Computed values

## ordered Hf₀.₂₅Zr₀.₇₅O₂ (space group Immm), neutral missing O atom (V_O) (site 1 of 3), 24-atom cell, from the pure elements
TPSS results
remark: doubtful: it includes the strain energy of another functional's geometry
formation energy: 6.89 eV

## CuO (space group P4₂/mmc)
vdW-DF-C09 results
density of states within about 0.4 eV of the Fermi level: 0.550 states/eV per atom

## arsenopyrite-type RuSbS
PBEsol results
shortest distance between two atoms: 2.309 Å

## Na3PN2O6 (space group Imm2)
HSE06 results
remark: doubtful: it includes the strain energy of another functional's geometry
energy of mixing from NaNO2 and NaPO2 in the Imm2 structure: 5.225 meV/atom

## AlBN₂(112̄0) surface (space group R3m), 5.7 Å film
rev-vdW-DF2 results
ionization potential: 5.39 eV

## Ge₂AlSi₁₃ (space group P1), far pair
PBEsol results
calculated widest gap near the Fermi level: 0.362 eV
calculated gap between filled and empty levels: 0.000 eV

## SnSi₃CGe₃ (space group Cm)
r2SCAN results
mean electron effective mass: 0.25 electron masses

## HfZrBr₄Cl₄ (space group P2)
optB88-vdW results
remark: doubtful
hole mass (harmonic mean over directions): 1.510 m_e

## In₃PAsSb(100) surface (space group Imm2), 4.4 Å film
r2SCAN results
surface energy: 0.45 J/m²

## InGaAsSb (space group R3m)
PET-OMAD-S (machine-learned potential) results
formation energy: -0.09 eV per atom

## L11 NiCu (space group R-3m)
PET-OMat-S (machine-learned potential) results
formation energy: 0.01 eV per atom

## KNaBi₈O₁₂I₂ (space group Immm)
SevenNet-0 (machine-learned potential) results
highest zone-centre vibration of the computed cell: 627.2 cm⁻¹

## Ga3Al2As4Sb (space group R3m), neutral Ga vacancy (site 1 of 3), 30-atom cell
PBEsol results
calculated gap between filled and empty levels: 0.000 eV

## Ti2SiGe3 (space group C2), (100) surface, 4.3 Å film
LDA results
surface energy: 1.55 J/m²

## AgCrTe2 (space group R3m), (11-20) surface, 8.2 Å film
LDA results
largest spin moment on one atom: 3.495 μB

## BaSrTe₂O₆ (space group Pm)
PBEsol results
volume: 17.1 Å³ per atom

## Ga₂S₂Se(100) surface (space group Imm2), 7.5 Å film
PBEsol+D3(BJ) results
electron affinity: 3.98 eV

## WRuN (space group P4/nmm), (100) surface, 4.2 Å film
PBE+rVV10L results
density of states within about 0.2 eV of the Fermi level: 0.708 states/eV per atom

## antiperovskite Ca₃SnO
PBEsol+D3 results
bulk modulus: 64 GPa

## Cu₃In₂AlO₆(100) surface (space group C2/m), 15.2 Å film
r2SCAN+rVV10 results
ionization potential: 5.02 eV

## Sc₆AlIn₃N₁₀ (space group Amm2)
PET-OMat-S (machine-learned potential) results
volume: 11.8 Å³ per atom

## BiSb3Se4Te2, sheet
r2SCAN results
electron affinity: 4.72 eV

## cubic BaSnO3 (space group Pm-3m), V substituting for Sn, 25% V
RPBE results
net spin moment of the cell: 0.991 μB
largest spin moment on one atom: 0.988 μB

## RbCdBr₃ (space group Pm3̄m)
rSCAN results
calculated band gap: 1.18 eV